Calculated properties

## Li6AsO5I in F-43m, No. 216
LDA results
hole conductivity effective mass (directional harmonic mean): 2.278 m_0

## Cu2RbCs3AsP in Pm, No. 6
PBEsol results
hole conductivity effective mass (directional harmonic mean): 1.009 m_0
Hill-averaged shear modulus GH: 7.02 GPa
E_VRH: 18.81 GPa
highest Γ-point phonon frequency of the simulation cell: 349.5 1/cm
enthalpy of mixing ΔH_mix from the Pm end members Cs3RbCu2As2 and Cs3RbCu2P2: -2.837 meV/atom
ν (Hill average): 0.340

## B5N2PAs2 in Cm, No. 8
r2SCAN results
hole conductivity effective mass (directional harmonic mean): 0.292 m_0

## Pb2CdMgP4 in I-4, No. 82
r2SCAN results
hole conductivity effective mass (directional harmonic mean): 0.097 m_0

## Sr5BaO6 in C2/m
r2SCAN results
remark: doubtful
hole conductivity effective mass (directional harmonic mean): 1.172 m_0

## Sb4Se4Br3Cl in P3m1, No. 156
r2SCAN results
hole conductivity effective mass (directional harmonic mean): 0.897 m_0

## LiRhSe2 in P-3m1
PBEsol results
hole conductivity effective mass (directional harmonic mean): 0.583 m_0
Hill-averaged shear modulus GH: 35.45 GPa
E_VRH: 89.15 GPa
elastic constant C11: 149.2 GPa
elastic constant C12: 53.61 GPa

## AuBr in I41/amd, No. 141
r2SCAN results
hole conductivity effective mass (directional harmonic mean): 0.568 m_0

## SnMg2GeAs4 in I-4, No. 82
LDA results
hole conductivity effective mass (directional harmonic mean): 0.125 m_0

## B2ClBr5 in Pm
AM05 results
remark: doubtful
hole conductivity effective mass (directional harmonic mean): 3.010 m_0

## ordered CrSe1.25S0.75 in Cm, No. 8
TASK results
hole conductivity effective mass (directional harmonic mean): 1.877 m_0

## Al2SrS4 in I422, No. 97
PBEsol+SOC results
remark: doubtful
hole conductivity effective mass (directional harmonic mean): 1.333 m_0

## Zn2CuBS4 in I-4, No. 82
HSEsol results
hole conductivity effective mass (directional harmonic mean): 0.474 m_0
Hill-averaged shear modulus GH: 48.04 GPa
E_VRH: 124.2 GPa
elastic constant C11: 144.5 GPa
elastic constant C12: 77.69 GPa
elastic constant C13: 79.04 GPa

## MgCaSe2 in P4/mmm, No. 123
LDA results
hole conductivity effective mass (directional harmonic mean): 0.306 m_0
ΔE (vs. R-3m phase): 39.29 meV/atom

## ZrLi2KCsTe4 in P2, No. 3
r2SCAN results
hole conductivity effective mass (directional harmonic mean): 0.746 m_0

## Mo2YLaN6 in Pm, No. 6
AM05 results
remark: doubtful
hole conductivity effective mass (directional harmonic mean): 1.303 m_0

## LuSbO4 in I41/a, No. 88
HISS results
remark: doubtful
hole conductivity effective mass (directional harmonic mean): 1.308 m_0

## Zn4SnSe5 in I-4m2, No. 119
TASK results
hole conductivity effective mass (directional harmonic mean): 1.005 m_0

## Zn2GeSiSb3P in P1, No. 1
r2SCAN results
hole conductivity effective mass (directional harmonic mean): 0.134 m_0

## Cu2ScInW4O16 in C2
r2SCAN+D3(BJ) results
hole conductivity effective mass (directional harmonic mean): 2.535 m_0
highest Γ-point phonon frequency of the simulation cell: 873.9 1/cm
enthalpy of mixing ΔH_mix from the C2/c end members CuInW2O8 and CuScW2O8: 0.401 meV/atom

## AlLiCs2Cl6 in Fm-3m, No. 225
vdW-DF-cx results
remark: doubtful
hole conductivity effective mass (directional harmonic mean): 1.332 m_0

## RbCsGeCl4 in I4mm, No. 107
LDA results
hole conductivity effective mass (directional harmonic mean): 0.147 m_0
Hill-averaged shear modulus GH: 10.89 GPa
E_VRH: 28.73 GPa
elastic constant C11: 58.11 GPa
elastic constant C12: 8.28 GPa
elastic constant C13: 13.04 GPa

## Cd4HgSSe4 in R3m, No. 160
r2SCAN+rVV10 results
hole conductivity effective mass (directional harmonic mean): 0.172 m_0

## RhAgS2 in P3m1, No. 156
SCAN results
hole conductivity effective mass (directional harmonic mean): 1.157 m_0
ΔE (vs. R-3m phase): 72.14 meV/atom